Q: What does B3LYP-D4/C-PCM give for the intermediate in the aqueous cleavage of the Si-C bond of Si(OSiH3)3-CH3 (a cluster model of a low-k organosilicate) by OH⁻ (3 further explicit waters, etchant at 1 mol/L, associative path; at this point: adduct)?
A: The Si-C distance (bond to the leaving group) is 1.877 Å.

Q: What does scalar-relativistic Hartree-Fock give for an isolated pair of neutral Mg and Rb atoms (lowest electronic state found, spin-unrestricted) (remark: unlike r2SCAN's)?
A: The net number of unpaired spins (0.8 Å apart) is 3.

Task: estimate the HSE06+rVV10 on r²SCAN+rVV10 geometries result for one Sb atom on free-standing monolayer 1H-MoTe2 with O in place of one Te of the upper face (remark: the same calculation in r2SCAN+rVV10 missed its lab check).
Answer: binding energy (at its deepest site, against the free atom, positive if bound) 0.61 eV, energy relative to the free atom (at the transition state for passing through) 1.19 eV, energy relative to an adatom on the pristine sheet (at its deepest site) -0.12 eV and energy relative to an adatom on the pristine sheet (at the transition state for passing through) 1.68 eV

Q: What does HISS give for tin replacing silicon in β-trisilicon tetranitride (total magnetic moment 1 μB for q = -1 and 0 μB for q = -2) (remark: one charge is never the lowest (negative U); it has rearranged away from the named sites)?
A: The mass-weighted displacement ΔQ between the charge states (-1/-2) is 15.48 amu^½ Å and the largest displacement of an atom between the charge states (-1/-2) is 1.38 Å.